{"compound": "hydroxylated α-Al2O3(0001) (15.3 bridging OH/nm²)", "system": "surface O atom (bonded to H and Al, and to Al of the adsorbate; donating 2 H bonds to O; 0.2 Å above the adsorbate-free surface's top heavy atom) beside the adsorbed product of the step O-H* + AlEt3 → O-AlEt2* + C2H6, coverage 0.73 per nm²", "method": "PBEsol ΔSCF on r2SCAN+rVV10 geometries", "remark": "its lab check passed, but had no case like this; the product may have lower forms", "binding energy Eb of the oxygen 1s level with respect to the vacuum level of the surface without adsorbates (calibrated to one measured line) [eV]": 536.13, "oxygen 1s core-electron binding energy shift (ΔCEBE) from the same level in the substrate [eV]": 1.79}
{"compound": "α-cristobalite SiO2(101) with 4.9 single silanols per nm²", "system": "surface O atom (bonded to H and Si, and to Y of the adsorbate; 0.1 Å above the adsorbate-free surface's top heavy atom) beside intact adsorbed Y(MeCp)3, coverage 0.61 per nm²", "method": "HSE06 ΔSCF on r2SCAN+rVV10 geometries", "remark": "its lab check passed, but had no case like this", "binding energy Eb of the oxygen 1s level with respect to the vacuum level of the surface without adsorbates (calibrated to one measured line) [eV]": 538.62, "oxygen 1s core-electron binding energy shift (ΔCEBE) from the same level in the substrate [eV]": 0.67}
{"compound": "clean monoclinic HfO2(-111) surface", "system": "surface O atom (bonded to H and 2 Hf; 0.1 Å above the adsorbate-free surface's top heavy atom) beside reacted H2O2 (split into HO2 (on Hf) and H (on O)), coverage 0.76 per nm²", "method": "HSE06 ΔSCF on r2SCAN+rVV10 geometries", "remark": "its lab check passed, but had no case like this; other products may be lower", "binding energy Eb of the oxygen 1s level with respect to the vacuum level of the surface without adsorbates (calibrated to one measured line) [eV]": 537.19, "oxygen 1s core-electron binding energy shift (ΔCEBE) from the same level in the substrate [eV]": 1.70}